VS2H [R3m] (keeping the TaS2H lattice) was studied in HSE06+D3(BJ), where its calculated direct band gap equals 1.628 eV and its orientationally averaged effective hole mass (harmonic average) equals 3.463 m₀.